DFT results

Si: silicon with 1 B and 2 Zn added, and 1 Si removed, in charge state +1, structure f7c125 by DFT (r2SCAN) => energy relative to the initial configuration -0.51 eV